First-principles data

We ran r2SCAN on r2SCAN+rVV10 geometries on a free-standing (1̄11) slab of monoclinic (P21/c) HfO₂ with 6 cation layers (bare, doped with 1 Y for Hf and 1 interstitial H per 44 Å² cell, dopants in the outermost cation layer) (remark: the same calculation in r2SCAN+rVV10 missed its lab check) and found that its energy of segregation from the film centre (negative if exothermic) is -1.943 eV per Y.